At the DFT-PBEsol level, Ta2NbMo3 (P4/mmm) shows a ΔE_f of -0.17 eV per atom.

At the DFT-HSE06 level, In4AlP4As (Imm2) (remark: doubtful: it includes the strain energy of another functional's geometry) shows a ΔE_f of -0.40 eV per atom.

According to evGW0@r2SCAN, SnGeSTe (R3m) (+2.4% biaxial strain in (0001), no Poisson relaxation) has a calculated E_g^dir of 0.290 eV.

At the DFT-PBEsol level, Hf2ZrTi3N6 (C2/m) (at 3 GPa) shows a softest optical mode frequency at q = 0 (negative if unstable) of 105.5 cm^-1.